Calculated properties

formula	space group	case	functional	remark	result
isolated neutral Cl–Sr diatomic system	-	lowest electronic state found, relative to the separate atoms	scalar-relativistic r²SCAN	not checked against measurements	interaction energy (1.1 Å apart) 85.94 eV; interaction energy (1.2 Å apart) 58.52 eV; interaction energy (1.3 Å apart) 40.22 eV; interaction energy (1.4 Å apart) 27.53 eV; interaction energy (1.5 Å apart) 18.05 eV; interaction energy (1.6 Å apart) 11.22 eV
silicon	-	substitutional iron dopant (Fe_Si), charge 0, spin 2, about Cs symmetry, nucleus: Si with 4 Si at 2.33 to 2.36 Å, 3.9 Å from the atom with the most spin, mean of 2 alike	DD-PBE0 on HSE06 geometries	-	net spin on the atom (in its Voronoi cell) 0.030 electrons
N dangling bond (backed by three Si) near the interface of Si3N4 on Si(111)	-	5.1 Å into the amorphous Si3N4 from interface 1	HSE06	one site in one model	net spin moment (charge state -1) 0.00 μB; length of the N atom's shortest bond, to Si (charge state -1) 1.718 Å; intrinsic atomic orbital (IAO) charge of the N atom (charge state -1) -1.11 e
PH3 adsorbed on Si-terminated PtSi(011) (axes b < a < c)	-	-	detailed balance with unit sticking on RPBE//rev-vdW-DF2	the same calculation in rev-vdW-DF2 missed its lab check on binding energies	log10 of the desorption rate constant in s⁻¹ (200 °C) 13.1; log10 of the desorption rate constant in s⁻¹ (300 °C) 13.4; log10 of the desorption rate constant in s⁻¹ (400 °C) 13.6
gaseous BH(NHtBu)	-	name: (tert-butylamido)hydridoboron	ωB97M-V//ωB97X-D3(BJ)	not checked against measurements; the ion is at best metastable	adiabatic electron affinity -0.01 eV
the reaction HCOOH* → CHOH* + O* on Mo(110) precovered with 2.3 (Cp) per nm²	-	1.75 nm² cell	rev-vdW-DF2	this method missed its lab check on clean surfaces' barriers; the barrier may be too high, as the path starts above the reactants' lowest state	activation barrier from the adsorbed reactant 0.43 eV; reverse activation barrier from the separately adsorbed products 1.72 eV
titanium nitride	Fm-3m	isolated 2.96 nm thick (100) slab, 14 atomic layers	r2SCAN	-	relaxed interlayer spacing (layers 1 and 2 from the top) 2.092 Å; relaxed interlayer spacing (layers 2 and 3 from the top) 2.117 Å; relaxed interlayer spacing (layers 3 and 4 from the top) 2.126 Å
gas-phase reaction InMeF2 → InF2 + Me	-	-	a collision-limit estimate on ωB97M-V//PBE0-D3(BJ)	not checked against measurements	log10 of an upper bound on the high-pressure rate constant in s⁻¹ (200 °C) -11.7; log10 of an upper bound on the high-pressure rate constant in s⁻¹ (300 °C) -6.5; log10 of an upper bound on the high-pressure rate constant in s⁻¹ (400 °C) -2.8
the reaction CH3C(CH)CH2* → CH3C(CH)CH* + H* on N-terminated ε-TaN(10-11)	-	-	harmonic transition-state theory on RPBE//rev-vdW-DF2	-	log10 of the forward rate constant in s⁻¹ (200 °C) 8.7; log10 of the forward rate constant in s⁻¹ (300 °C) 9.5; log10 of the forward rate constant in s⁻¹ (400 °C) 10.1; log10 of the backward rate constant in s⁻¹ (300 °C, per site at unit coverages) 2.4
gas-phase ion-pair formation e⁻ + Rh(C5Me5)(CO) → Rh(CO)⁻ + C5Me5⁺ + e⁻	-	-	ωB97M-V//ωB97X-D3(BJ)	not checked against measurements; far from the other functionals; a ground state's spin is unsure	thermochemical threshold energy at 0 K 8.76 eV
gaseous Ga(OH)3	-	name: trihydroxogallium	ωB97M-V without VV10//ωB97X-D3(BJ)	not checked against measurements	mean static electronic polarizability 5.82 Å³
elementary step SiHF3* → SiF3* + H* on the Ni-terminated (100) surface of δ-Ni2Si (axes b < a < c)	-	-	rev-vdW-DF2	this method missed its lab check; it probably has a faster way to split	activation barrier from the adsorbed reactant 0.10 eV; energy of the transition state relative to the gas-phase reactant -0.94 eV
free-standing wz-ZnO(0001) (bulk space group P6_3mc, thickness of 4 cation layers)	-	bare, faces named by its polarization as cut	one-shot HSE06 on r²SCAN+rVV10 orbitals and geometries	not checked against measurements; the film left that phase as it relaxed, and what it became depends on the search; the k-mesh can miss a band edge	ionisation energy (polarization's positive face) 6.44 eV; ionisation energy (polarization's negative face) 6.45 eV; electron affinity (polarization's positive face) 3.34 eV; electron affinity (polarization's negative face) 3.34 eV; calculated band gap (counting any surface states) 3.11 eV
ring-to-chain isomerization of adsorbed C6 on Ru(10-15)	-	chain-C6: a chain of bare carbon atoms, ring-C6: a ring of bare carbon atoms	RPBE//rev-vdW-DF2	not checked against measurements	reaction energy (each species adsorbed separately) -1.48 eV
gas-phase reaction Ir(acac)(cod) → Ir(cod) + acac	-	acac: acetylacetonate, cod: 1,5-cyclooctadiene	RPBE//PBE0-D3(BJ)	not checked against measurements	reaction enthalpy at 298 K 402.9 kJ/mol
the gas-phase dissociative electron attachment e⁻ + SiEtF3 → SiF3 + C2H5⁻	-	-	B2GP-PLYP-D3(BJ)//ωB97X-D3(BJ)	not checked against measurements	thermochemical threshold energy at 0 K 4.43 eV